Relaxed structures from a DFT study of Zn on Ga's site next to interstitial Li in Ga2O3 (C2/m)

They can include metastable forms and reference structures, such as a clean host or a free molecule. Learned potentials proposed many of the starting structures, and made any amorphous part.

A periodic cell (Ga67LiO102Zn), relaxed in DD-r2SCAN (26.5% exact exchange):
171
Lattice="-3.3153 -4.5262 -11.2031 -1.3831 -12.0698 5.6015 -10.7797 6.0349 -5.6015" pbc="T T T"
Ga -13.394 1.516 -15.143
O -12.911 -4.542 -13.406
O -12.958 -1.503 -13.387
O -12.909 1.535 -13.388
Ga -10.072 -3.026 -12.857
Ga -10.075 -0.006 -12.861
O -9.098 -4.54 -12.567
O -9.097 -1.515 -12.567
Ga -13.284 -6.044 -12.255
Ga -13.232 -3.037 -12.248
Ga -13.228 0.027 -12.231
O -11.422 -6.04 -11.575
O -5.337 -4.532 -11.552
O -11.404 -3.011 -11.568
O -11.398 -0.001 -11.557
O -13.469 -7.55 -10.858
O -13.453 -4.528 -10.854
O -7.379 -6.05 -10.816
O -7.373 -3.025 -10.839
O -13.449 -1.503 -10.847
Ga -11.613 -10.585 -10.188
Ga -11.613 -7.549 -10.174
Ga -5.49 -6.026 -10.151
Ga -11.609 -4.516 -10.172
Ga -5.498 -3.011 -10.163
Ga -11.582 -1.5 -10.156
Ga -11.589 1.521 -10.143
O -9.725 -7.546 -9.871
O -9.724 -4.489 -9.874
O -3.598 -6.03 -9.825
O -9.691 -1.502 -9.839
O -9.702 1.501 -9.828
Ga -8.787 -9.088 -9.593
Ga -8.785 -6.005 -9.595
Ga -8.705 -3.008 -9.556
Ga -8.698 0.003 -9.56
O -11.968 -9.079 -9.053
O -11.942 -12.089 -9.016
O -11.97 -6.019 -9.047
O -5.825 -4.523 -9.009
O -11.943 -3.006 -9.014
O -5.842 -1.504 -9.015
O -11.937 0.004 -9.006
O -11.924 3.031 -8.993
O -5.758 -7.54 -8.915
Li -7.294 -7.544 -8.003
O -8.263 -9.072 -7.855
O -8.265 -6.017 -7.856
O -8.262 -12.065 -7.793
O -8.261 -3.023 -7.796
O -8.252 -0.004 -7.794
Ga -5.383 -10.575 -7.251
Ga -11.557 -9.08 -7.281
Ga -11.556 -6.012 -7.278
Ga -11.48 -3.015 -7.252
Ga -5.393 -1.496 -7.253
Ga -5.383 -4.506 -7.249
Ga -11.479 -0.001 -7.246
Ga -11.483 3.015 -7.229
Ga -5.153 -7.538 -7.127
O -4.397 -12.08 -6.974
O -10.505 -10.55 -6.983
O -10.671 -7.545 -7.024
O -10.511 -4.536 -6.985
O -4.4 -2.999 -6.967
O -10.493 -1.508 -6.967
O -10.496 1.507 -6.954
O -10.497 4.521 -6.956
O -4.329 -9.114 -6.95
O -4.325 -5.964 -6.944
Ga -8.598 -10.532 -6.661
Ga -8.602 -4.553 -6.663
Ga -8.586 -13.571 -6.636
Ga -2.518 -3.004 -6.62
Ga -8.595 -1.518 -6.643
Ga -8.595 1.498 -6.637
Zn -8.866 -7.544 -6.426
O -6.716 -13.58 -5.959
O -6.711 -10.559 -5.975
O -6.633 -7.541 -6.008
O -6.714 -4.527 -5.978
O -6.718 -1.51 -5.965
O -6.716 1.504 -5.962
O -12.825 -9.061 -5.934
O -12.835 -6.008 -5.942
O -8.76 -3.009 -5.256
O -8.756 -12.077 -5.248
O -8.756 -9.141 -5.198
O -8.76 -5.943 -5.202
O -2.669 -4.518 -5.224
O -2.683 -1.502 -5.232
O -8.757 -0.001 -5.249
O -8.759 3.008 -5.243
Ga -6.886 -12.061 -4.566
Ga -6.875 -9.043 -4.6
Ga -12.962 -7.538 -4.561
Ga -6.877 -6.041 -4.603
Ga -6.887 -3.024 -4.574
Ga -6.883 -0.007 -4.569
Ga -6.886 3.006 -4.57
O -11.053 -7.541 -4.252
O -4.986 -15.084 -4.231
O -4.985 -12.067 -4.244
O -4.976 -9.045 -4.243
O -4.979 -6.038 -4.237
O -11.091 -4.512 -4.234
O -4.987 -3.02 -4.239
O -11.072 -1.505 -4.241
O -4.99 -0.007 -4.228
O -11.063 1.51 -4.227
Ga -4.001 -10.558 -3.956
Ga -10.084 -3.015 -3.967
Ga -10.079 -0.002 -3.956
Ga -10.075 3.02 -3.951
Ga -4.002 -13.574 -3.946
Ga -10.095 -9.068 -3.935
Ga -3.986 -7.541 -3.94
Ga -10.098 -6.011 -3.939
Ga -4.005 -4.527 -3.94
Ga -4.004 -1.515 -3.937
O -7.2 -10.556 -3.418
O -7.229 -7.541 -3.44
O -7.205 -4.528 -3.426
O -7.226 -1.515 -3.422
O -7.226 1.5 -3.412
O -3.544 -13.568 -2.182
O -3.555 -10.555 -2.189
O -9.642 -9.061 -2.179
O -3.545 -7.536 -2.179
O -9.645 -6.041 -2.184
O -3.55 -4.519 -2.174
O -9.633 -3.027 -2.203
O -3.547 -1.515 -2.172
O -3.551 1.507 -2.183
Ga -6.773 -10.549 -1.655
Ga -6.783 -7.535 -1.672
Ga -6.781 -4.525 -1.664
Ga -6.783 -1.514 -1.66
O -5.793 -12.06 -1.358
O -5.793 -9.037 -1.366
O -5.791 -6.031 -1.368
O -11.876 -4.532 -1.362
O -5.793 -3.018 -1.365
Ga -3.909 -12.06 -1.027
Ga -3.9 -9.046 -1.036
Ga -9.985 -7.552 -1.038
Ga -3.898 -6.03 -1.03
Ga -9.98 -4.529 -1.046
Ga -3.905 -3.017 -1.016
Ga -3.89 -0.001 -1.031
O -2.027 -9.042 -0.356
O -8.111 -7.555 -0.375
O -2.025 -6.025 -0.35
O -8.112 -4.535 -0.377
O -2.021 -3.017 -0.314
O -10.157 -6.051 0.349
O -4.076 -10.545 0.363
O -4.063 -7.532 0.364
O -4.067 -4.51 0.386
Ga -2.202 -10.554 1.043
Ga -2.188 -7.543 1.039
Ga -2.176 -4.531 1.05
O -6.412 -6.077 1.329
O -6.379 -9.061 1.367
Ga -5.392 -7.556 1.649
Ga -5.394 -10.566 1.658
O -2.53 -12.07 2.196
O -2.543 -9.045 2.193
O -2.513 -6.031 2.193
Ga -2.08 -12.074 3.957
Ga -2.075 -9.058 3.951

A periodic cell (Ga67LiO102Zn, charge +2, net moment 2 μB), relaxed in r2SCAN:
171
Lattice="-3.3555 -4.5596 -11.2827 -1.3864 -12.1589 5.6413 -10.8701 6.0794 -5.6413" pbc="T T T"
Ga -13.57 1.526 -15.251
Ga -13.457 -1.493 -15.242
O -13.036 -4.552 -13.476
O -13.026 -1.504 -13.471
O -13.043 1.537 -13.494
Ga -10.201 -0.006 -12.953
Ga -10.179 -3.036 -12.947
O -9.193 -1.512 -12.664
O -9.193 -4.56 -12.642
Ga -13.429 -6.064 -12.34
Ga -13.391 -3.03 -12.319
Ga -13.402 0.013 -12.326
O -11.557 -6.068 -11.65
O -5.402 -4.564 -11.637
O -11.511 -3.036 -11.635
O -11.52 0.011 -11.642
O -13.621 -7.603 -10.92
O -7.418 -6.106 -10.909
O -13.578 -4.556 -10.924
O -7.455 -3.04 -10.928
O -13.572 -1.514 -10.923
Ga -11.774 -10.669 -10.297
Ga -11.776 -7.566 -10.294
Ga -5.549 -6.073 -10.238
Ga -11.687 -4.545 -10.235
Ga -5.589 -3.037 -10.231
Ga -11.682 -1.523 -10.244
Ga -11.703 1.514 -10.235
O -9.806 -7.547 -10.046
O -3.657 -6.098 -9.882
O -9.773 -4.553 -9.905
O -9.776 -1.516 -9.903
O -9.787 1.52 -9.93
Ga -8.76 -6.057 -9.628
Ga -8.783 -3.033 -9.613
Ga -8.79 0.004 -9.615
Zn -7.417 -9.109 -9.183
O -12.025 -12.159 -9.096
O -11.883 -9.118 -9.088
O -5.911 -7.675 -9.077
O -12.03 -6.081 -9.087
O -5.928 -4.576 -9.073
O -12.044 -3.035 -9.074
O -5.928 -1.514 -9.08
O -12.04 -0.006 -9.088
O -12.049 3.039 -9.085
Li -9.894 -9.121 -9.031
O -8.345 -12.12 -7.86
O -8.513 -9.115 -7.757
O -8.344 -6.116 -7.848
O -8.291 -3.06 -7.844
O -8.31 -0.004 -7.848
Ga -11.484 -0.031 -7.355
Ga -11.501 3.055 -7.352
Ga -5.468 -13.668 -7.307
Ga -5.413 -10.627 -7.285
Ga -5.408 -7.59 -7.276
Ga -11.594 -6.074 -7.303
Ga -5.466 -4.559 -7.3
Ga -11.563 -3.05 -7.306
Ga -5.453 -1.517 -7.308
Ga -11.663 -9.117 -7.244
O -10.607 -10.623 -7.081
O -10.609 -7.61 -7.072
O -4.457 -12.156 -7.032
O -4.424 -9.11 -7.011
O -4.444 -6.064 -7.022
O -10.579 -4.573 -7.015
O -4.472 -3.043 -7.014
O -10.536 -1.553 -7.019
O -10.555 1.516 -7.016
O -10.565 4.588 -7.03
Ga -8.674 -13.674 -6.703
Ga -8.674 -4.566 -6.688
Ga -2.578 -3.037 -6.683
Ga -8.637 -1.535 -6.691
Ga -8.641 1.513 -6.684
Ga -8.705 -10.65 -6.619
Ga -8.707 -7.584 -6.609
O -6.802 -13.658 -6.006
O -6.784 -10.619 -6.015
O -12.957 -9.117 -5.973
O -6.781 -7.606 -6.004
O -12.92 -6.083 -5.998
O -6.79 -4.581 -5.982
O -6.771 -1.531 -5.989
O -6.763 1.52 -6.003
O -8.848 -12.143 -5.288
O -8.845 -6.084 -5.266
O -2.72 -4.563 -5.292
O -8.828 -3.058 -5.266
O -2.725 -1.52 -5.283
O -8.802 -0.016 -5.287
O -8.814 3.048 -5.289
O -8.845 -9.109 -5.236
Ga -6.95 -12.154 -4.592
Ga -6.938 -9.116 -4.585
Ga -13.102 -7.586 -4.587
Ga -6.942 -6.079 -4.583
Ga -6.952 -3.047 -4.581
Ga -6.927 -0.007 -4.592
Ga -6.926 3.024 -4.606
O -5.072 -15.197 -4.264
O -5.047 -12.148 -4.275
O -5.031 -9.117 -4.264
O -11.182 -7.6 -4.289
O -11.182 -4.555 -4.265
O -5.031 -0.002 -4.26
O -11.055 1.523 -4.255
O -5.044 -6.092 -4.248
O -5.053 -3.041 -4.24
O -11.158 -1.502 -4.248
Ga -4.087 -13.676 -3.97
Ga -4.041 -10.637 -3.979
Ga -10.194 -9.118 -3.963
Ga -4.033 -7.603 -3.977
Ga -10.2 -6.078 -3.974
Ga -4.059 -4.565 -4.002
Ga -10.181 -3.041 -3.979
Ga -4.051 -1.525 -3.973
Ga -10.1 -0.022 -3.966
O -7.295 -10.635 -3.438
O -7.277 -7.586 -3.42
O -7.252 -4.565 -3.386
O -7.285 -1.531 -3.416
O -7.294 1.517 -3.438
O -3.566 -13.69 -2.21
O -3.565 -10.642 -2.209
O -9.714 -9.123 -2.204
O -3.605 -7.58 -2.192
O -9.714 -6.072 -2.209
O -3.621 -4.56 -2.23
O -9.718 -3.034 -2.204
O -3.613 -1.54 -2.189
O -3.572 1.521 -2.207
Ga -6.815 -10.642 -1.668
Ga -6.836 -7.618 -1.651
Ga -6.858 -4.56 -1.604
Ga -6.851 -1.5 -1.645
O -5.833 -12.165 -1.382
O -5.828 -9.119 -1.365
O -11.994 -4.548 -1.379
O -5.88 -6.083 -1.172
O -5.887 -3.033 -1.172
Ga -3.93 -12.16 -1.051
Ga -3.915 -9.123 -1.055
Ga -10.061 -7.603 -1.064
Ga -10.1 -4.553 -1.071
Ga -3.888 -6.065 -1.037
Ga -3.896 -3.055 -1.034
Ga -3.928 0.003 -1.049
O -2.03 -9.114 -0.362
O -8.194 -7.605 -0.38
O -1.938 -6.118 -0.396
O -8.225 -4.558 -0.358
O -1.947 -3.003 -0.389
O -3.918 -4.56 0.244
O -4.09 -10.63 0.352
O -4.051 -7.571 0.365
O -10.264 -6.07 0.364
Ga -1.936 -4.562 0.788
Ga -2.217 -10.632 1.048
Ga -2.18 -7.605 1.037
O -6.447 -6.129 1.228
O -6.407 -9.122 1.367
Ga -5.395 -7.616 1.642
Ga -5.421 -10.645 1.659
O -2.582 -12.152 2.207
O -2.569 -9.097 2.2
O -2.551 -5.994 2.196
Ga -2.108 -12.149 3.978

A periodic cell (Ga67LiO102Zn, charge +1, net moment 1 μB), relaxed in r2SCAN:
171
Lattice="-3.3555 -4.5596 -11.2827 -1.3864 -12.1589 5.6413 -10.8701 6.0794 -5.6413" pbc="T T T"
Ga -13.526 1.507 -15.26
O -13.061 -4.565 -13.482
O -13.054 -1.531 -13.482
O -13.053 1.515 -13.489
Ga -10.184 -3.042 -12.933
Ga -10.188 -0.01 -12.94
O -9.189 -1.524 -12.653
O -9.193 -4.562 -12.635
Ga -13.417 -6.076 -12.327
Ga -13.414 -3.045 -12.322
Ga -13.396 -0.01 -12.328
O -11.522 -6.075 -11.63
O -5.388 -4.56 -11.645
O -11.52 -3.047 -11.636
O -11.52 -0.011 -11.632
O -13.572 -7.59 -10.926
O -7.44 -6.083 -10.925
O -13.586 -4.557 -10.899
O -7.448 -3.05 -10.916
O -13.576 -1.539 -10.901
Ga -11.699 -10.63 -10.232
Ga -11.68 -7.595 -10.236
Ga -5.553 -6.089 -10.238
Ga -11.668 -4.551 -10.242
Ga -5.558 -3.052 -10.238
Ga -11.661 -1.518 -10.223
Ga -11.687 1.517 -10.226
O -9.773 -7.595 -9.901
O -3.648 -6.09 -9.906
O -9.766 -4.568 -9.861
O -9.752 -1.507 -9.9
O -9.779 1.521 -9.901
Ga -8.779 -9.116 -9.623
Ga -8.766 -6.086 -9.621
Ga -8.779 -3.035 -9.611
Ga -8.767 0.013 -9.601
O -12.046 -12.15 -9.071
O -12.051 -9.109 -9.077
O -5.917 -7.608 -9.081
O -12.024 -6.061 -9.061
O -5.905 -4.571 -9.073
O -11.92 -3.045 -9.06
O -5.923 -1.539 -9.077
O -12.043 -0.003 -9.069
O -12.046 3.049 -9.081
O -8.309 -12.167 -7.837
O -8.311 -9.127 -7.85
O -8.311 -6.086 -7.84
O -8.344 -3.051 -7.827
O -8.232 0.046 -7.848
Ga -5.454 -10.644 -7.326
Ga -11.57 -9.142 -7.307
Ga -5.441 -7.611 -7.311
Ga -11.597 -6.135 -7.295
Ga -5.399 -4.571 -7.311
Ga -5.435 -1.529 -7.31
Ga -11.548 0.02 -7.3
Ga -11.575 3.057 -7.307
Zn -11.299 -3.008 -7.177
O -4.455 -12.157 -7.015
O -10.576 -10.653 -7.016
O -4.451 -9.131 -7.027
O -10.575 -7.625 -7.014
O -4.434 -6.1 -7.011
O -4.43 -3.039 -7.022
O -10.457 -1.379 -6.961
O -10.57 1.553 -7.022
O -10.586 4.579 -7.029
O -10.511 -4.687 -6.816
Ga -8.673 -13.685 -6.675
Ga -8.667 -10.646 -6.687
Ga -8.661 -7.616 -6.687
Ga -8.556 -4.571 -6.659
Ga -2.525 -3.041 -6.692
Ga -8.61 -1.474 -6.688
Ga -8.669 1.539 -6.677
O -6.782 -13.691 -6.005
O -6.782 -10.647 -6.011
O -12.906 -9.114 -6.002
O -6.773 -7.605 -6.005
O -12.94 -6.059 -6.023
O -6.729 -4.563 -5.995
O -6.76 -1.521 -5.994
O -6.787 1.535 -5.979
O -8.837 -12.164 -5.285
O -8.843 -9.123 -5.285
O -8.793 -6.1 -5.271
O -2.698 -4.562 -5.286
O -8.792 -3.049 -5.276
O -2.706 -1.506 -5.289
O -8.806 0.03 -5.255
O -8.842 3.053 -5.277
Ga -6.966 -12.177 -4.604
Ga -6.967 -9.126 -4.609
Ga -13.08 -7.596 -4.596
Ga -6.935 -6.083 -4.583
Ga -6.922 -3.03 -4.575
Ga -6.953 0.013 -4.571
Ga -6.959 3.05 -4.587
O -11.112 -4.558 -4.421
O -5.032 -15.213 -4.281
O -5.062 -12.199 -4.275
O -5.066 -9.122 -4.296
O -11.164 -7.592 -4.283
O -5.04 -6.055 -4.269
O -5.021 -3.033 -4.264
O -11.151 -1.533 -4.271
O -5.049 -0.008 -4.255
O -11.169 1.509 -4.274
Ga -4.04 -13.699 -3.987
Ga -4.122 -10.668 -4.022
Ga -10.178 -9.118 -3.974
Ga -4.102 -7.588 -4.019
Ga -10.137 -6.102 -3.99
Ga -4.025 -4.549 -3.982
Ga -10.12 -3.019 -3.986
Ga -4.033 -1.514 -3.976
Ga -10.167 -0.004 -3.98
Ga -10.176 3.027 -3.971
O -7.301 -10.648 -3.456
O -7.301 -7.601 -3.443
O -7.289 -4.557 -3.431
O -7.299 -1.519 -3.422
O -7.289 1.533 -3.42
Li -2.507 -9.138 -2.46
O -3.573 -13.67 -2.214
O -3.641 -10.588 -2.226
O -9.694 -9.098 -2.204
O -3.63 -7.667 -2.223
O -9.711 -6.064 -2.218
O -3.572 -4.569 -2.209
O -9.707 -3.045 -2.21
O -3.563 -1.518 -2.204
O -3.574 1.515 -2.193
Ga -6.891 -10.659 -1.676
Ga -6.877 -7.581 -1.666
Ga -6.821 -4.557 -1.658
Ga -6.827 -1.521 -1.652
O -5.851 -12.152 -1.388
O -5.927 -9.122 -1.369
O -5.837 -6.089 -1.384
O -11.954 -4.548 -1.42
O -5.83 -3.038 -1.37
Ga -3.953 -12.158 -1.069
Ga -3.928 -6.087 -1.065
Ga -10.071 -7.589 -1.042
Ga -10.052 -4.555 -1.041
Ga -3.92 -3.044 -1.05
Ga -3.925 -0.006 -1.036
Ga -4.12 -9.115 -0.865
O -2.104 -9.127 -0.395
O -8.188 -7.575 -0.351
O -2.051 -6.103 -0.383
O -8.164 -4.551 -0.36
O -2.038 -3.046 -0.36
O -4.155 -10.649 0.371
O -4.138 -7.59 0.372
O -10.23 -6.066 0.351
O -4.094 -4.567 0.35
Ga -2.233 -10.615 0.989
Ga -2.187 -7.617 1.003
Ga -2.209 -4.571 1.042
O -6.431 -9.107 1.38
O -6.436 -6.064 1.38
Ga -5.478 -10.642 1.7
Ga -5.462 -7.58 1.695
O -2.521 -12.127 2.175
O -2.53 -9.128 2.184
O -2.553 -6.102 2.18
Ga -2.095 -12.142 3.964
Ga -2.095 -9.111 3.969

A periodic cell (Ga67LiO102Zn), relaxed in r2SCAN:
171
Lattice="-3.3555 -4.5596 -11.2827 -1.3864 -12.1589 5.6413 -10.8701 6.0794 -5.6413" pbc="T T T"
Ga -13.516 1.528 -15.248
O -13.018 -4.576 -13.501
O -13.066 -1.514 -13.482
O -13.016 1.547 -13.483
Ga -10.166 -3.049 -12.952
Ga -10.17 -0.006 -12.956
O -9.185 -4.573 -12.659
O -9.184 -1.526 -12.659
Ga -13.403 -6.089 -12.344
Ga -13.349 -3.059 -12.336
Ga -13.345 0.028 -12.319
O -11.525 -6.085 -11.655
O -5.392 -4.565 -11.632
O -11.506 -3.033 -11.648
O -11.499 -0.001 -11.637
O -13.588 -7.605 -10.938
O -7.451 -6.094 -10.895
O -13.571 -4.562 -10.934
O -7.444 -3.046 -10.919
O -13.567 -1.514 -10.926
Ga -11.715 -10.663 -10.26
Ga -11.715 -7.605 -10.247
Ga -5.544 -6.071 -10.221
Ga -11.711 -4.549 -10.244
Ga -5.553 -3.033 -10.234
Ga -11.684 -1.511 -10.227
Ga -11.692 1.532 -10.213
O -9.813 -7.602 -9.94
O -3.637 -6.074 -9.893
O -9.812 -4.522 -9.942
O -9.778 -1.513 -9.908
O -9.79 1.512 -9.896
Ga -8.868 -9.155 -9.657
Ga -8.865 -6.049 -9.658
Ga -8.785 -3.03 -9.622
Ga -8.777 0.003 -9.626
O -12.055 -12.178 -9.081
O -12.082 -9.146 -9.119
O -12.084 -6.063 -9.113
O -5.891 -4.557 -9.073
O -12.056 -3.028 -9.079
O -5.908 -1.515 -9.08
O -12.049 0.004 -9.071
O -12.036 3.053 -9.057
O -5.817 -7.596 -8.978
Li -7.361 -7.6 -8.049
O -8.336 -9.137 -7.907
O -8.338 -6.063 -7.907
O -8.326 -3.046 -7.851
O -8.327 -12.154 -7.848
O -8.316 -0.004 -7.849
Ga -5.434 -10.654 -7.304
Ga -11.658 -9.147 -7.337
Ga -11.657 -6.055 -7.333
Ga -5.435 -4.539 -7.303
Ga -11.578 -3.037 -7.306
Ga -5.444 -1.507 -7.307
Ga -11.577 -0.001 -7.299
Ga -11.581 3.037 -7.283
Ga -5.197 -7.594 -7.176
O -10.764 -7.601 -7.082
O -4.44 -12.17 -7.025
O -10.597 -10.627 -7.034
O -4.369 -9.183 -7.002
O -4.366 -6.006 -6.996
O -10.603 -4.57 -7.036
O -4.444 -3.021 -7.018
O -10.584 -1.52 -7.019
O -10.586 1.518 -7.006
O -10.586 4.554 -7.009
Ga -8.662 -13.672 -6.684
Ga -8.674 -10.61 -6.71
Ga -8.679 -4.587 -6.713
Ga -2.547 -3.026 -6.667
Ga -8.671 -1.529 -6.691
Ga -8.67 1.509 -6.685
Zn -8.958 -7.599 -6.465
O -6.774 -13.679 -5.999
O -6.771 -10.636 -6.016
O -12.931 -9.128 -5.973
O -6.691 -7.597 -6.048
O -12.941 -6.052 -5.981
O -6.773 -4.562 -6.019
O -6.777 -1.522 -6.005
O -6.775 1.515 -6.002
O -8.831 -12.165 -5.289
O -2.697 -4.551 -5.263
O -8.835 -3.033 -5.297
O -2.711 -1.513 -5.271
O -8.832 -0.002 -5.29
O -8.834 3.03 -5.283
O -8.832 -9.205 -5.238
O -8.835 -5.991 -5.242
Ga -6.944 -12.149 -4.597
Ga -6.933 -9.108 -4.633
Ga -13.067 -7.593 -4.591
Ga -6.935 -6.087 -4.636
Ga -6.946 -3.048 -4.605
Ga -6.941 -0.007 -4.6
Ga -6.945 3.028 -4.602
O -5.029 -15.195 -4.258
O -5.028 -12.156 -4.272
O -5.019 -9.112 -4.27
O -11.142 -7.597 -4.283
O -5.022 -6.083 -4.264
O -11.182 -4.546 -4.262
O -5.031 -3.043 -4.268
O -11.163 -1.516 -4.269
O -5.034 -0.008 -4.256
O -11.152 1.521 -4.256
Ga -4.037 -13.673 -3.971
Ga -4.036 -10.635 -3.981
Ga -10.177 -9.136 -3.96
Ga -4.021 -7.597 -3.966
Ga -10.181 -6.056 -3.964
Ga -4.04 -4.561 -3.965
Ga -10.167 -3.037 -3.993
Ga -4.041 -1.526 -3.962
Ga -10.161 -0.003 -3.981
Ga -10.158 3.043 -3.977
O -7.299 -7.596 -3.466
O -7.275 -4.562 -3.452
O -7.269 -10.632 -3.445
O -7.295 -1.526 -3.447
O -7.295 1.511 -3.437
O -3.565 -13.668 -2.196
O -3.576 -10.633 -2.203
O -9.71 -9.128 -2.194
O -3.566 -7.591 -2.194
O -9.712 -6.086 -2.199
O -3.57 -4.552 -2.188
O -9.701 -3.049 -2.219
O -3.567 -1.527 -2.187
O -3.571 1.517 -2.198
Ga -6.827 -10.626 -1.67
Ga -6.837 -7.59 -1.687
Ga -6.836 -4.558 -1.679
Ga -6.837 -1.526 -1.675
O -5.84 -12.149 -1.37
O -5.839 -9.104 -1.378
O -5.837 -6.075 -1.381
O -11.969 -4.565 -1.374
O -5.839 -3.041 -1.378
Ga -10.059 -4.563 -1.054
Ga -3.941 -12.149 -1.034
Ga -3.931 -9.112 -1.044
Ga -10.063 -7.608 -1.047
Ga -3.929 -6.074 -1.038
Ga -3.938 -3.039 -1.023
Ga -3.921 -0.002 -1.039
O -2.043 -9.109 -0.356
O -8.173 -7.611 -0.376
O -8.174 -4.568 -0.378
O -2.04 -6.069 -0.35
O -2.037 -3.039 -0.314
O -10.236 -6.095 0.348
O -4.107 -10.623 0.364
O -4.095 -7.587 0.364
O -4.099 -4.543 0.387
Ga -2.203 -7.598 1.047
Ga -2.217 -10.632 1.052
Ga -2.19 -4.563 1.06
O -6.46 -6.122 1.34
O -6.427 -9.128 1.378
Ga -5.434 -10.645 1.672
Ga -5.432 -7.612 1.663
O -2.555 -12.158 2.212
O -2.569 -9.111 2.209
O -2.539 -6.075 2.209
Ga -2.091 -12.163 3.983
Ga -2.085 -9.124 3.977
